Calculated properties

crystal & space group & case & functional & remark & result & experiment \\
\hline
Ag2 Al1 Pd2 & I4/mmm & - & LDA+SOC & - & density of states within about 0.2 eV of the Fermi level 0.275 states/eV per atom & - \\
SnTe & P42/mmc & - & DFT-PBEsol & - & resistivity times mean free path, ρλ (along c) 9.357 10⁻¹⁶ Ω m² & - \\
epsilon-indium monoselenide & - & (0001) in-plane biaxial strain of +2.4%, no out-of-plane cell relaxation & r2SCAN+D3(BJ) & - & energy relative to the unstrained cell 9.299 meV/atom; mean in-plane stress, positive in tension 2.041 GPa & - \\
Cl1 F1 Pt1 Te1 & P-1 & - & rVV10 & - & bulk modulus 31 GPa & - \\
Mo3 S2 Se6 V1 & P3m1 & - & r2SCAN+D3(BJ) & - & energy of formation -0.84 eV/atom & - \\
ordered ZnS0.5Te0.5 & R3m & - & DFT-r2SCAN & without LO-TO splitting & top optical phonon 326 cm-1 & - \\
zinc orthotitanate & Pbam & at the lattice parameters of Zn2HfO4 & HSE06+BSE & - & binding energy of the lowest direct exciton 0.702 eV; energy of the lowest bright exciton 3.272 eV; refractive index at 589 nm with excitons 2.333 & unstrained Zn2TiO4 (Fd-3m): refractive index 2.17 (at 589 nm) \\
Sr2CoAuC & P4/mmm & - & DFT-PBEsol & - & lowest optical phonon at the zone centre (negative if imaginary) 29.71 cm⁻¹ & - \\
Ni2In-type strontium fluoride & - & - & PET-OMat-S (machine-learned potential) & - & energy relative to the fluorite structure 167.5 meV/atom & - \\
TiRh2Ga & I4/mmm & - & mBEEF & - & volume 13.9 Å³/atom & - \\
ordered In0.5Ga0.5Sb & P-4m2 & - & DFT-r2SCAN & without LO-TO splitting & top optical phonon 211 cm-1 & - \\
ZrV3Ru4 & P4/mmm & - & DFT-PBEsol & - & density 9.523 g/cm³; mean distance to the nearest neighbour 2.601 Å; lattice constant a 4.247 Å; lattice constant c 6.268 Å; mean distance from the Zr site to its 8 nearest neighbours 2.722 Å & - \\
Br2 Cd1 Cl2 K2 & C2/m & - & DFT-PBEsol & - & volume 29.8 Å³/atom & - \\
Au1 C2 Nb4 Si1 & P-6m2 & - & PET-MAD-S 1.6 (machine-learned potential) & - & elastic constant C44 96.15 GPa; Poisson's ratio (Hill average) 0.331; longitudinal speed of sound in a polycrystal 5.707 km/s; transverse speed of sound in a polycrystal 2.869 km/s; elastic Debye temperature 393.8 K & - \\
KP3 & I4/mcm & on the lattice of RbP3 & M06-SX & - & computed band gap 2.05 eV & - \\
Cu1 Na1 S1 & P63/mmc & - & PET-OMat-S (machine-learned potential) & - & energy of formation -0.67 eV/atom & - \\